DFT results

Ba4AgAuO4F2 (space group C2/m); AM05 (remark: doubtful: it includes the strain energy of another functional's geometry); Ba2AuO2F–Ba2AgO2F mixing energy (R-3m endmembers as reference): 0.076 meV per atom